Simulation summary

Task: estimate the DFT-PBE result for CeRu3Ge2 (space group P6/mmm).
Answer: density 9.41 g/cm³, energy above competing phases 106 meV/atom, cohesive energy 5.77 eV/atom and states at Fermi level 0.99 per eV per atom

Q: What does r2SCAN+U give for beta-nickel pyroarsenate?
A: The largest atomic moment is 1.73 μB, the magnetisation is 0.00 T and the lead of parallel spins over the best other order is -13 meV per magnetic atom.

Q: What does DFT-r2SCAN give for MoFeGa6 (space group P41212)?
A: The volume is 18 Å³ per atom.

Q: What does DFT-r2SCAN give for the lithium beryllium oxide Li2Be2O3 (space group Pnnm)?
A: The bulk modulus is 156 GPa.